Calculated properties

a-AlN, one N2 molecule, lowest-energy interstitial site of one cell, centre 2.19 Å from the nearest pristine host atom, shortest nonbonded contact N···N 2.27 Å, static configuration by r²SCAN+rVV10 (remark: a learned potential made the glass; for the intact gas, which may also react with the glass; the gas is partly an ion, which semilocal DFT favours) -> Bader charge of the molecule -0.45 e, bond length in the molecule 1.133 Å, largest displacement of an atom of the glass 0.24 Å, strain energy of the glass 0.51 eV
amorphous silicon oxycarbide with 9% C and no H (modelled as Si42C10O64), one HF molecule, at one cell's bottleneck, in a ring of 9 Si and 9 O atoms, centred 2.42 Å from the nearest atom of the undisturbed glass, closest contact H to O 1.57 Å, at the transition state by r²SCAN+rVV10 (remark: the glass is a bond-switching model; for the intact gas, which may also react with the glass) -> Bader charge of the molecule -0.04 e, bond length in the molecule 0.950 Å, largest displacement of an atom of the glass 0.15 Å, strain energy of the glass 0.11 eV
a-SiCN:H with 39 at.% H (modeled as Si36N22C28H54), one H2O molecule, static geometry at the minimum-energy site of one simulation cell, centre 2.17 Å from the closest atom of the guest-free glass, closest contact H···N = 1.88 Å by r²SCAN+rVV10 (remark: the glass is a bond-switching model; for the intact gas, which may also react with the glass) -> Bader charge of the molecule -0.03 e, longest bond length in the molecule 0.990 Å, largest displacement of an atom of the glass 0.48 Å, strain energy of the glass 0.06 eV
a-Nb2O5, one H2 molecule, static geometry at the minimum-energy site of one simulation cell, centre 2.62 Å from the closest atom of the guest-free glass, closest contact H···O = 2.45 Å by r²SCAN+rVV10 (remark: a learned potential made the glass) -> Bader charge of the molecule 0.02 e, bond length in the molecule 0.754 Å, largest displacement of an atom of the glass 0.07 Å, strain energy of the glass 0.03 eV
Si32C16O48H32 model of organosilicate glass (SiCOH) in which one bridge in four is CH2, one HF molecule, static geometry at the minimum-energy site of one simulation cell, centre 2.03 Å from the closest atom of the guest-free glass, closest contact H···O = 1.55 Å by r²SCAN+rVV10 (remark: the glass is a bond-switching model) -> Bader charge of the molecule -0.06 e, bond length in the molecule 0.965 Å, largest displacement of an atom of the glass 0.16 Å, strain energy of the glass 0.06 eV
a-SiO2, one N2 molecule, static geometry at the minimum-energy site of one simulation cell, centre 3.4 Å from the closest atom of the guest-free glass, closest contact N···O = 3.27 Å by r²SCAN+rVV10 (remark: a learned potential made the glass) -> Bader charge of the molecule 0.00 e, bond length in the molecule 1.112 Å, largest displacement of an atom of the glass 0.02 Å, strain energy of the glass 0.00 eV
a-TiO2, one H2O molecule, transition state at a single cell's bottleneck: centre to nearest atom of the empty glass 1.4 Å, ring composition 5 Ti and 5 O, shortest guest–glass separation H···O 1.41 Å by r²SCAN+rVV10 (remark: a learned potential made the glass; bonds of the glass change; for the intact gas, which may also react with the glass) -> Bader charge of the molecule 0.03 e, longest bond length in the molecule 1.040 Å, largest displacement of an atom of the glass 1.03 Å, strain energy of the glass 2.03 eV
porous low-k organosilicate glass (SiCOH) with two methyl groups per three Si atoms (simulated as Si27C18O45H54), one H2 molecule, in one cell's bottleneck (nearest atom of the empty glass 2.56 Å from its center), at the TS, where the tightest contact is H···H at 2.64 Å by r²SCAN+rVV10 (remark: the glass is a bond-switching model) -> Bader charge of the molecule 0.00 e, bond length in the molecule 0.745 Å, largest displacement of an atom of the glass 0.19 Å, strain energy of the glass 0.00 eV
non-crystalline SiC hydrogenated to 42 at.% H (cell formula Si40C44H60), one CH4 molecule, lowest-energy interstitial site of one cell, centre 2.24 Å from the nearest pristine host atom, shortest nonbonded contact H···H 2.03 Å, static configuration by r²SCAN+rVV10 (remark: the glass is a bond-switching model) -> Bader charge of the molecule -0.02 e, longest bond length in the molecule 1.091 Å, largest displacement of an atom of the glass 0.20 Å, strain energy of the glass 0.07 eV
non-crystalline SiOCN with 11 atom % H (represented by Si40O40N18C10H14), one HF molecule, at the TS, bottleneck of one cell, d(center–nearest atom) = 2.74 Å in the unperturbed host, guest–host d_min = 2.33 Å for H···O by r²SCAN+rVV10 (remark: the glass is a bond-switching model; for the intact gas, which may also react with the glass) -> Bader charge of the molecule -0.02 e, bond length in the molecule 0.935 Å, largest displacement of an atom of the glass 0.13 Å, strain energy of the glass 0.02 eV
P-doped silica glass (PSG, atomic P/Si = 1/8, Si32P4O74 supercell), one HF molecule, transition state at the bottleneck of one cell, in a ring of 6 Si, 2 P and 8 O atoms, centered 2.18 Å from the nearest atom of the unperturbed glass, shortest contact H–O 1.66 Å by r²SCAN+rVV10 (remark: the glass is a bond-switching model) -> Bader charge of the molecule -0.04 e, bond length in the molecule 0.951 Å, largest displacement of an atom of the glass 0.52 Å, strain energy of the glass 0.25 eV
hydrogenated amorphous silicon nitride (SiN:H) with 20% H (modelled as Si44N62H26), one H2 molecule, at one cell's bottleneck, in a ring of 10 Si and 10 N atoms, centred 1.68 Å from the nearest atom of the undisturbed glass, closest contact H to H 1.94 Å, at the transition state by r²SCAN+rVV10 (remark: the glass is a bond-switching model) -> Bader charge of the molecule -0.01 e, bond length in the molecule 0.740 Å, largest displacement of an atom of the glass 0.28 Å, strain energy of the glass 0.11 eV
amorphous Si4O5N2, one H2 molecule, at one cell's lowest site, centred 2.76 Å from the nearest atom of the undisturbed glass, closest contact H to O 2.45 Å, at rest by r²SCAN+rVV10 (remark: a learned potential made the glass) -> Bader charge of the molecule 0.00 e, bond length in the molecule 0.747 Å, largest displacement of an atom of the glass 0.03 Å, strain energy of the glass 0.00 eV
hydrogenated amorphous silicon carbonitride (SiCN:H) with 21% H (modelled as Si46N32C26H28), one CH4 molecule, at one cell's bottleneck, in a ring of 11 Si, 5 C and 6 N atoms, centred 1.82 Å from the nearest atom of the undisturbed glass, closest contact H to H 1.73 Å, at the transition state by r²SCAN+rVV10 (remark: the glass is a bond-switching model; for the intact gas, which may also react with the glass) -> Bader charge of the molecule -0.01 e, longest bond length in the molecule 1.091 Å, largest displacement of an atom of the glass 0.40 Å, strain energy of the glass 0.41 eV
non-crystalline SiBCN with 8 atom % H (represented by Si28B24N54C8H10), one N2 molecule, at one cell's bottleneck, in a ring of 3 Si, 2 B, 1 C and 4 N atoms, centred 1.17 Å from the nearest atom of the undisturbed glass, closest contact N to N 2.26 Å, at the transition state by r²SCAN+rVV10 (remark: the glass is a bond-switching model; for the intact gas, which may also react with the glass; counted from a lower form of the glass) -> Bader charge of the molecule -0.22 e, bond length in the molecule 1.130 Å, largest displacement of an atom of the glass 2.79 Å, strain energy of the glass 1.43 eV
borophosphosilicate glass (BPSG) with 3 B and 2 P atoms per 14 Si atoms (Si28B6P4O75 cell), one CO molecule, lowest-energy interstitial site of one cell, centre 3.03 Å from the nearest pristine host atom, shortest nonbonded contact O···O 2.83 Å, static configuration by r²SCAN+rVV10 (remark: the glass is a bond-switching model) -> Bader charge of the molecule -0.01 e, bond length in the molecule 1.135 Å, largest displacement of an atom of the glass 0.08 Å, strain energy of the glass 0.01 eV